{"compound": "the gas-phase dissociative electron attachment e⁻ + OCH2CF3 → CF3⁻ + HCHO", "system": "parent molecule: 2,2,2-trifluoroethoxyl radical", "method": "r2SCAN-D4//ωB97X-D3(BJ)", "remark": "not checked against measurements", "0 K thermochemical threshold energy [eV]": -0.63}
{"compound": "the gas-phase dissociative ionization e⁻ + ZrEtCl3 → ZrCl3 + C2H5⁺ + 2 e⁻", "method": "CCSD(T)//ωB97X-D3(BJ)", "remark": "not checked against measurements", "0 K thermochemical threshold energy [eV]": 10.94}
{"compound": "SnH₂(NCO) + H⁻ channel of DEA to gaseous SnH₃(NCO)", "method": "r2SCAN-D4//ωB97X-D3(BJ)", "remark": "not checked against measurements", "0 K thermochemical threshold energy [eV]": 2.34}
{"compound": "gas-phase DEA process e⁻ + C(OH) → C + OH⁻", "method": "r2SCAN-D4//ωB97X-D3(BJ)", "remark": "not checked against measurements", "0 K thermochemical threshold energy [eV]": 3.95}